DFT results

Task: estimate the PBE result for ordered Zr0.25Hf0.75O2 [Pm] (in the unit cell of ZrTi3O8) (remark: doubtful).
Answer: hole effective mass (harmonic mean over directions) 4.088 m₀

Q: What does PBEsol give for TaMo3CN [Cm] (+2.25% (001) biaxial strain)?
A: The average DOS within approximately ±0.2 eV of the Fermi level is 0.593 states/eV per atom, the total energy per atom referenced to zero strain is 16.26 meV atom⁻¹ and the average in-plane normal stress (+ tensile, − compressive) is 8.979 GPa.

Task: estimate the PET-OMat-S (machine-learned potential) result for Pb3Mg2S3Se2 [R3m].
Answer: elastic stiffness coefficient c44 38.22 GPa

Task: estimate the PBE+D3(BJ) result for WMo3S4Te4 [Pm] (+0.5% biaxial strain in the (001) plane).
Answer: average DOS within approximately ±0.4 eV of the Fermi level 0.355 states/eV per atom, total energy per atom referenced to zero strain 0.599 meV atom⁻¹ and average in-plane normal stress (+ tensile, − compressive) 0.950 GPa

Q: What does PET-OMat-S (machine-learned potential) give for CoCuSnBi [P3m1]?
A: The Voigt–Reuss–Hill shear modulus is 35.00 GPa, the Young's modulus E in the Hill approximation is 91.69 GPa, the elastic stiffness coefficient c11 is 121.9 GPa, the elastic stiffness coefficient c12 is 68.20 GPa, the elastic stiffness coefficient c13 is 53.27 GPa and the elastic stiffness coefficient c33 is 130.4 GPa.

Task: estimate the PBEsol result for chalcopyrite CuInTe2 (-0.75% (100) biaxial strain).
Answer: lattice constant c 12.30 angstrom, density ρ 6.115 g cm⁻³, average nearest-neighbor distance 2.615 angstrom, d_min(In–first shell) 2.812 angstrom, longest In–X distance (X = first-shell neighbor) 2.812 angstrom and (100) out-of-plane strain 0.920 %
In experiments on unstrained CuInTe2 (chalcopyrite, I-42d), the density is 6.1 g/cm³. In experiments on unstrained CuInTe2 (tetragonal, I-42d), a = 6.179, c = 12.36 Å.

Task: estimate the HSE06@PBE result for PbNbAsO6 [P312].
Answer: calculated Eg 2.63 eV

Task: estimate the r2SCAN+D3(BJ) result for Nb2WMoSe8 [Pmm2] (-0.5% biaxial strain in the (010) plane).
Answer: a-axis length 3.360 angstrom, b 12.89 angstrom, lattice constant c 5.824 angstrom, density ρ 7.225 g cm⁻³, average nearest-neighbor distance 2.541 angstrom and d_min(Se–first shell) 2.522 angstrom

Task: estimate the PBEsol result for ZrOSe [P4/nmm].
Answer: a-axis length 3.649 angstrom, lattice constant c 6.590 angstrom, density ρ 7.046 g cm⁻³ and average nearest-neighbor distance 2.417 angstrom

Q: What does TPSS give for CrI2 [P2_1]?
A: The calculated Eg is 0.32 eV.

Q: What does r2SCANh give for ordered MgHf0.5Ti0.5O3 [Fm-3m]?
A: The calculated smallest direct gap is 2.659 eV.

Q: What does PET-OMat-S (machine-learned potential) give for Pt3NiGeSi3 [Pm]?
A: The average volume per atom is 14.9 Å³/atom.

Q: What does r2SCAN+rVV10 give for Sn7Si [P-43m]?
A: The average volume per atom is 32.9 Å³/atom.

Task: estimate the SevenNet-0 (machine-learned potential) result for InAu3O2 [R-3m] (remark: doubtful: it relaxed to a cell whose proportions differ from the given one's by over 8%).
Answer: average volume per atom 20.7 Å³/atom

Q: What does r2SCAN give for ordered Mg0.2Zn0.8S [R3m] (-1.2% strain applied along the [11-20] axis)?
A: The total energy per atom referenced to zero strain is 0.850 meV atom⁻¹ and the σ (uniaxial, tension positive) is -1.091 GPa.

Q: What does PET-OMat-S (machine-learned potential) give for Ba2PCl [R-3m] (-0.8% strain applied along the [11-20] axis)?
A: The total energy per atom referenced to zero strain is 0.298 meV atom⁻¹ and the σ (uniaxial, tension positive) is -0.335 GPa.